{"formula": "La2Rh3ZnSi4", "sg": "P-4m2", "case": "neutral Zn-on-Si antisite (site 1 of 3), 40-atom cell, from the pure elements", "xc": "r2SCAN+SOC", "remark": "doubtful: it includes the strain energy of another functional's geometry", "E_f [eV]": 1.01}
{"formula": "HfZr2TiO8", "sg": "#12", "case": "neutral Ti antisite on the Zr site, vs. pure elements, 36 atoms/cell", "xc": "r2SCAN+rVV10", "E_f [eV]": 1.14}
{"formula": "LiTaCoAl", "sg": "F-43m", "case": "neutral Li-on-Ta antisite, 32-atom cell, from the pure elements", "xc": "MACE-MPA-0 (machine-learned potential)", "E_f [eV]": 0.67}
{"formula": "KNa2Au3P2", "sg": "#166", "case": "neutral K antisite on the Au site, vs. pure elements, 32 atoms/cell", "xc": "hybrid DFT (HSE06)", "remark": "doubtful: it includes the strain energy of another functional's geometry", "E_f [eV]": 1.98}
{"formula": "ScAgTe2", "sg": "#113", "case": "neutral Te vacancy, vs. pure elements, 32 atoms/cell", "xc": "DFT (PBEsol)", "E_f [eV]": 2.50}
{"formula": "TiWCo3Al3", "sg": "P-4m2", "case": "neutral Ti vacancy, 32-atom cell, from the pure elements", "xc": "DFT (r2SCAN)", "E_f [eV]": 2.61}
{"formula": "In4Ga3AlP8", "sg": "Pm", "case": "neutral Ga-on-P antisite (site 6 of 8), 32-atom cell, from the pure elements", "xc": "r2SCAN+D3(BJ)-ATM", "remark": "doubtful", "E_f [eV]": 2.90}
{"formula": "Al3B5N5P3", "sg": "#8", "case": "neutral Al vacancy (site 3 of 3), vs. pure elements, 32 atoms/cell", "xc": "r2SCAN+D3(BJ)-ATM", "E_f [eV]": 5.69}
{"formula": "Ta6W5Al", "sg": "#12", "case": "neutral Ta vacancy (next to 1 Al, 6 Ta and 7 W), vs. pure elements, 24 atoms/cell", "xc": "r2SCAN+SOC", "remark": "doubtful: it includes the strain energy of another functional's geometry", "E_f [eV]": 4.88}
{"formula": "GeTe", "case": "neutral Ge antisite on the Te site in a sheet, 36-atom supercell, Ge-rich conditions", "xc": "hybrid DFT (HSE06)", "remark": "doubtful: it includes the strain energy of another functional's geometry", "E_f [eV]": 1.44}
{"formula": "CdHgZn2Se4", "sg": "P1", "case": "neutral Se vacancy (next to 1 Hg and 3 Zn), 32-atom cell, from the pure elements", "xc": "rMS-RPBEl", "remark": "doubtful: it includes the strain energy of another functional's geometry", "E_f [eV]": 1.56}
{"formula": "Ga7P6As", "sg": "#146", "case": "neutral Ga vacancy (site 2 of 3), vs. pure elements, 28 atoms/cell", "xc": "DFT (PBEsol)", "E_f [eV]": 4.10}
{"formula": "HfZr2Pt4Sb4", "sg": "#121", "case": "neutral Zr vacancy, vs. pure elements, 33 atoms/cell", "xc": "SevenNet-l3i5 (machine-learned potential)", "E_f [eV]": 2.98}
{"formula": "SnSSe", "case": "neutral Sn vacancy (next to 4 S and 2 Se) in a sheet, vs. pure elements, 24 atoms/cell", "xc": "DFT (PBEsol)", "E_f [eV]": 3.89}
{"formula": "Sb2S3", "case": "neutral S vacancy (site 2 of 3) in a sheet, 30-atom supercell, S-rich conditions", "xc": "PET-OMat-S (machine-learned potential)", "E_f [eV]": 0.99}
{"formula": "Cr5MnSi2", "sg": "#115", "case": "neutral Cr vacancy (site 1 of 2), vs. pure elements, 32 atoms/cell", "xc": "PET-OMat-S (machine-learned potential)", "E_f [eV]": 2.36}
{"formula": "ordered Cd0.75Zn0.25Se", "sg": "#6", "case": "neutral Cd vacancy (site 3 of 3), vs. pure elements, 32 atoms/cell", "xc": "DFT (r2SCAN)", "E_f [eV]": 3.77}
{"formula": "Ca3AuIn3Ge2", "sg": "#157", "case": "neutral Au antisite on the In site, vs. pure elements, 27 atoms/cell", "xc": "AM05", "remark": "doubtful: it includes the strain energy of another functional's geometry", "E_f [eV]": -0.08}
{"formula": "Ge4SSeTe2", "sg": "#160", "case": "neutral interstitial O, vs. pure elements, 32 atoms/cell", "xc": "optB86b-vdW", "remark": "doubtful: it includes the strain energy of another functional's geometry", "E_f [eV]": -0.69}
{"formula": "In2Ga3As4Sb", "sg": "Cm", "case": "neutral Cu interstitial, 30-atom cell, from the pure elements", "xc": "optPBE-vdW", "E_f [eV]": 1.46}
{"formula": "Pd14AuBi", "sg": "P4/mmm", "case": "neutral Au-on-Pd antisite (site 4 of 5), 32-atom cell, from the pure elements", "xc": "hybrid DFT (HSE06)", "remark": "doubtful: it includes the strain energy of another functional's geometry", "E_f [eV]": -0.31}
{"formula": "TlZnCl3", "sg": "#9", "case": "neutral Cl vacancy (site 1 of 3), vs. pure elements, 30 atoms/cell", "xc": "DFT (PBEsol)", "E_f [eV]": 3.29}
{"formula": "MgCdZnO3", "sg": "#10", "case": "neutral O vacancy (next to 2 Cd and 4 Mg), vs. pure elements, 24 atoms/cell", "xc": "DFT (r2SCAN)", "E_f [eV]": 4.54}
{"formula": "TaWMoP3", "sg": "#146", "case": "neutral W vacancy, vs. pure elements, 24 atoms/cell", "xc": "r2SCAN+SOC", "remark": "doubtful: it includes the strain energy of another functional's geometry", "E_f [eV]": 1.57}
{"formula": "K2AcBiSe4", "sg": "#10", "case": "neutral interstitial Cu, vs. pure elements, 32 atoms/cell", "xc": "r2SCAN+D3(BJ)-ATM", "remark": "doubtful: it includes the strain energy of another functional's geometry", "E_f [eV]": 1.61}
{"formula": "TaNbCo8Al2", "sg": "#156", "case": "neutral Co vacancy (site 2 of 4), vs. pure elements, 36 atoms/cell", "xc": "DFT (PBEsol)", "E_f [eV]": 2.21}
{"formula": "Mg2NiCu3", "sg": "#166", "case": "neutral Ni antisite on the Cu site, vs. pure elements, 24 atoms/cell", "xc": "hybrid DFT (HSE06)", "remark": "doubtful: it includes the strain energy of another functional's geometry", "E_f [eV]": 0.08}
{"formula": "InGa6AsSb6", "sg": "#8", "case": "neutral Ga vacancy (site 2 of 6), vs. pure elements, 42 atoms/cell", "xc": "DFT (r2SCAN)", "remark": "doubtful", "E_f [eV]": 2.75}
{"formula": "Ba2ZrTiO6", "sg": "#225", "case": "neutral interstitial F, vs. pure elements, 30 atoms/cell", "xc": "hybrid DFT (HSE06)", "remark": "doubtful: it includes the strain energy of another functional's geometry", "E_f [eV]": 0.67}
{"formula": "Sn2S3Te", "sg": "P3m1", "case": "neutral Sn interstitial, 24-atom cell, from the pure elements", "xc": "DFT-LDA", "E_f [eV]": 0.14}
{"formula": "La2Ni3AgSi4", "sg": "#115", "case": "neutral Ag antisite on the La site, vs. pure elements, 30 atoms/cell", "xc": "DFT (PBEsol)", "E_f [eV]": 4.03}
{"formula": "Nb3Cr", "sg": "#225", "case": "neutral Cr vacancy, 32-atom supercell, Nb-rich conditions", "xc": "PET-MAD-S 1.6 (machine-learned potential)", "E_f [eV]": 2.71}